- [Cu(C₂H₈N₂)₂]+ in aqueous media, distorted tetrahedral, singlet, ligand bound by 4 amine N; ligand, in any protonation state: ethylenediamine: B3LYP-D4/C-PCM with no outer waters shortest bond length from Cu to the ligand's amine N 2.140 Å, longest bond length from Cu to the ligand's amine N 2.153 Å